Calculated properties

| formula | case | functional | remark | result |
|---|---|---|---|---|
| the reaction Me-amd* → CH3CNCH3* + CH3N* on Co/Si-terminated CoSi2(110) | Me-amd: N,N'-dimethylacetamidinate | optB88-vdW//rev-vdW-DF2 | not checked against measurements | ΔE_rxn (species adsorbed separately) -0.73 eV |
| clean Y2O3(111) surface of the bixbyite phase | etch step (*Br)2(*O)2(*OH)3YBr → the surface without it + YBr3(g) (YBr3 leaving; once the site has reacted with 3 HBr), A = 1.94 nm² per surface cell | HSE06-D3(BJ)//r2SCAN+rVV10 | not checked against measurements | ΔE_rxn including desorption of the products 6.20 eV |
| elementary step CH3OH* + Cl* ⟶ CH3O* + HCl* on Cl-precovered Rh(211) at 5.6 Cl per nm² | lateral cell area: 1.07 nm² | rev-vdW-DF2 | not checked against measurements | ΔE_rxn (species adsorbed separately) 0.89 eV |
| hydrogenated amorphous silicon carbon nitride (SiCN:H) with 21 at.% H (model composition Si46N32C26H28) | reaction Si-N + HCl → Si-Cl + H-N of one molecule with one Si-N bond, at one 1.79 Å Si–N bond selected for a low-energy product, attacked Si coordinated by 1 H and 3 N, leaving N by 3 Si at 89° and 120° to that bond | r2SCAN on r2SCAN+rVV10 geometries | the same calculation in r2SCAN+rVV10 missed its lab check on reaction energies; the glass is a bond-switching model; this glass's gap and easiest reactions may be those of defects | ΔEr with respect to the isolated gas molecule and the empty glass host (exothermic if < 0) -1.18 eV |
| hydroxylated rutile SnO2(110), with 4.7 terminal OH and 4.7 bridging OH per nm² | reaction O-H* + Ga(NMe2)3 → O-Ga(NMe2)2* + HNMe2 (first ligand exchange), 1.29 nm² cell | rev-vdW-DF2//r2SCAN+rVV10 | not checked against measurements; a structure isn't fully relaxed; charge probably enters the slab's conduction band, so it's sensitive to the k-mesh and method; sensitive to the slab's thickness | E(separated products, best site found) − E(separated reactants) -0.90 eV |
| reaction Ru(CH3C(O)CHC(CH2)O)(acac)* → Ru(acac)* + CH3C(O)CHC(CH2)O* on Al/Ru-terminated RuAl(110) | acac: acetylacetonate | r2SCAN+rVV10//rev-vdW-DF2 | this method puts whole depositions too far uphill; the slab's lower magnetic state isn't used | ΔE_rxn (species adsorbed separately) -0.28 eV |
| Cl/Ge(001)-(2×1) | reaction Sn (second layer) + Ge (top layer) → Sn (top layer) + Ge (second layer) (direct exchange between the top two layers; the two bonded atoms swap places directly, with no adatom or vacancy to help), lateral cell area of 2.56 nm² | rev-vdW-DF2//r2SCAN+rVV10 | not checked against measurements | ΔrE -0.21 eV |
| AlN(10-10) clean surface | reaction GaCl3(g) → GaCl2* + Cl* (dissociative adsorption; GaCl2 goes to the N atom and Cl to the Al atom) at two top atoms that face each other across a trough (bare Al and bare N), lateral cell area of 1.23 nm² | ωB97M-V//r2SCAN+rVV10 | not checked against measurements; other bonds change too | energy of reaction, from isolated reactants to product -3.87 eV |